Formula; Space group; System; Theory; Remark; Result
RbBiO3; Pm-3m; compare: structure; RPBE; -; GGA-RPBE energy gap 0.00 eV
ordered Mg₀.₇₅Zn₀.₂₅O; Pm3̄m, no. 221; -; AMSET without the carriers' screening of phonons (r²SCAN's bands fitted to HSE06's, with spin-orbit coupling); -; "μ_e (AMSET, 900 K) 15 cm2/V·s; (S²σ)_max (n-type, T = 900 K, AMSET) 2.2 μW/(cm K²); S (AMSET, n_e = 10¹⁹ cm⁻³, T = 900 K) -260 μV K⁻¹; peak n-type ZT at 900 K with an assumed lattice thermal conductivity 0.16; AMSET-calculated n-type mobility at 900 K along the axis with the second-highest mobility 15 cm2/V·s; electron POP scattering rate at 900 K (undoped crystal) 357.1 per ps"
CaPtGe; P213; -; r²SCAN; -; magnetization M 0.0 μ_B/atom
BiTm₂O₂; I4/mmm, no. 139; -; r²SCAN; 4f moments left out; magnetization M 0.0 μ_B/atom
TaLiSe₂; R3m, no. 160; temperature: 300; Boltzmann equation in r²SCAN+rVV10; -; "average lattice thermal conductivity at 300 K (r2SCAN+rVV10) 7.8 W m⁻¹ K⁻¹; minimum over directions of the lattice thermal conductivity κ_l at 300 K from r2SCAN Boltzmann transport 2.83 W m⁻¹ K⁻¹; ratio of κ_L in the most conductive direction to that in the least conductive at 300 K (Boltzmann transport, r²SCAN) 3.65; average phonon broadening relative to mode frequency at 300 K from the BTE with the r2SCAN functional 2.15 %; relative coherence contribution to the lattice thermal conductivity at 300 K (BTE, r2SCAN) 0.86 %"
(001) CTe₂ surface; Cmce, no. 64; -; r²SCAN+rVV10; -; surface energy per unit area 0.2 J/m2
(112) GaNbTi₂H surface; P4/mmm, no. 123; -; GGA-PBEsol; -; surface energy per unit area 2.2 J/m2
MgCdIn2; I4/mmm; -; r²SCAN+rVV10; -; "shear modulus 10 GPa; E-modulus 28 GPa"